With r²SCAN, we obtain for a regular As-As bond near the Al$_2$O$_3$/As-terminated In$_{0.5}$Ga$_{0.5}$As(001) interface (1.2 Å into the In0.5Ga0.5As from interface 2, the lower As-terminated (001) face of In0.5Ga0.5As against Al2O3, total charge 0, reaction: among the atoms of As-As + HF, a step that breaks As-H, As-As and Al-F and forms As-As, As-H, Al-O, Al-F, O-Al and Al-F) (remark: one path at one site in one model; a more direct path may be much lower; not checked against measurements) a TS energy referenced to the separated reactants, neutral site and gas-phase HF of 0.25 eV. With r²SCAN, we obtain for regular Al-O bonding site near the all-amorphous interface of Al$_2$O$_3$ on SiO$_2$ (0.6 Å into the amorphous Al2O3 from interface 1, total charge 0, reaction: among the atoms of Al-O + HF, a step that breaks Al-O, Al-O, Al-F and O-H and forms Al-F, Al-F, O-H and O-H) (remark: one path at one site in one model; a more direct path may be much lower; not checked against measurements) a TS energy referenced to the separated reactants, neutral site and gas-phase HF of 1.38 eV.